DFT results

| compound | space group | method | phonon-limited resistivity at 300 K along the best direction in r2SCAN [μΩ cm] | ratio of the highest to the lowest resistivity by direction in r2SCAN | phonon-limited resistivity at 77 K by Ziman's formula in r2SCAN [μΩ cm] | rise of the phonon-limited resistivity with temperature at 300 K in r2SCAN [% per K] | Drude lifetime of the electrons at 300 K in r2SCAN [fs] | plasma energy in r2SCAN [eV] |
|---|---|---|---|---|---|---|---|---|
| Y2CCl | R-3m | r2SCAN | 26.30 | 3.92 | 3.77 | 0.41 | 9.7 | 3.81 |